DFT results

Compound, Symmetry, Case, Method, Remark, Result
ferroelectric lithium niobate, -, -, DFT-LDA, doubtful, electron band mass 1.27 mₑ
Heusler SnCoCu2, -, -, WC, -, electronic density of states near the Fermi level (within about 0.2 eV) 0.809 states/eV per atom; average electron speed at the Fermi level 3.659 10⁵ m/s; spin polarization around the Fermi energy -47.50 %; largest local magnetic moment (spin contribution) 0.946 Bohr magnetons
Al2ScGaO6, "R3, rhombohedral", -1.6% biaxial strain in the (11-20) plane, MACE-MPA-0 (machine-learned potential), -, "E(ε) − E(0) 5.592 meV/atom; average in-plane normal stress (+ tensile, − compressive) -5.851 GPa"
β1-ZnNi, "P4/mmm, tetragonal", +1.5% uniaxial strain along [100], DFT-LDA, -, calculated bandgap energy 0.0 eV